crystal  symmetry  theory  result
SrYAgTe2Se  Cmcm  r2SCAN+rVV10  Vzz(Ag) 0.82 ×10²¹ V/m²; Ag-site field-gradient asymmetry parameter 0.97; Vzz(Sr) -1.32 ×10²¹ V/m²; Sr-site field-gradient asymmetry parameter 0.21; magnitude of CQ(Sr) 9.75 MHz; highest pure quadrupole resonance frequency of strontium 1.62 MHz
Ni₅Cu  Cmmm  r2SCAN  Vzz(Cu) 0.66 ×10²¹ V/m²; Cu-site field-gradient asymmetry parameter 0.85; magnitude of CQ(Cu) 3.54 MHz; highest pure quadrupole resonance frequency of copper 1.97 MHz
La₅RuGa₂  Pbam  r2SCAN  Vzz(Ru) 12.2 ×10²¹ V/m²; Ru-site field-gradient asymmetry parameter 0.93; magnitude of CQ(Ru) 136 MHz; highest pure quadrupole resonance frequency of ruthenium 36.4 MHz; Vzz(Ga) 2.21 ×10²¹ V/m²; Ga-site field-gradient asymmetry parameter 1
Na₃AuS₂  R3̄c  r2SCAN  Vzz(Na) 0.56 ×10²¹ V/m²; Na-site field-gradient asymmetry parameter 0.24; magnitude of CQ(Na) 1.40 MHz; highest pure quadrupole resonance frequency of sodium 0.708 MHz; Vzz(S) 10.1 ×10²¹ V/m²; S-site field-gradient asymmetry parameter 0.00
Na4La3ScTe8  R-3m  r2SCAN+rVV10  Vzz(La) 2.40 ×10²¹ V/m²; La-site field-gradient asymmetry parameter 0.18; magnitude of CQ(La) 11.9 MHz; highest pure quadrupole resonance frequency of lanthanum 2.55 MHz; Vzz(Sc) -0.22 ×10²¹ V/m²; Sc-site field-gradient asymmetry parameter 0.00
CaCdSnO₄  Imma  r2SCAN  Vzz(Sn) -10.5 ×10²¹ V/m²; Sn-site field-gradient asymmetry parameter 0.80
Nb₆VRh  I4/mmm  r2SCAN  Vzz(V) -4.89 ×10²¹ V/m²; V-site field-gradient asymmetry parameter 0.03; magnitude of CQ(V) 6.15 MHz; highest pure quadrupole resonance frequency of vanadium 1.32 MHz; Vzz(Rh) 1.43 ×10²¹ V/m²; Rh-site field-gradient asymmetry parameter 0.07
CsPO2F2  Pnma  r2SCAN  Vzz(O) 7.63 ×10²¹ V/m²; O-site field-gradient asymmetry parameter 0.22; magnitude of CQ(O) 4.72 MHz; highest pure quadrupole resonance frequency of oxygen 1.40 MHz
Ir₄PdGa₅  P4/mmm  r2SCAN  Vzz(Pd) 2.84 ×10²¹ V/m²; Pd-site field-gradient asymmetry parameter 0.00; magnitude of CQ(Pd) 45.4 MHz; highest pure quadrupole resonance frequency of palladium 13.6 MHz
Ho₃NiGe₂  Pnma  r2SCAN  Vzz(Ni) 7.95 ×10²¹ V/m²; Ni-site field-gradient asymmetry parameter 0.41; magnitude of CQ(Ni) 31.1 MHz; highest pure quadrupole resonance frequency of nickel 16.0 MHz
ScFe6Ge6  P6/mmm  r2SCAN  Vzz(Sc) -0.62 ×10²¹ V/m²; Sc-site field-gradient asymmetry parameter 0.00; magnitude of CQ(Sc) 3.27 MHz; highest pure quadrupole resonance frequency of scandium 0.702 MHz; Vzz(Fe) -3.47 ×10²¹ V/m²; Fe-site field-gradient asymmetry parameter 0.77
Tl₂ScNb₆Cl₁₈  R3̄  r2SCAN  Vzz(Nb) -5.74 ×10²¹ V/m²; Nb-site field-gradient asymmetry parameter 0.44; magnitude of CQ(Nb) 44.4 MHz; highest pure quadrupole resonance frequency of niobium 7.28 MHz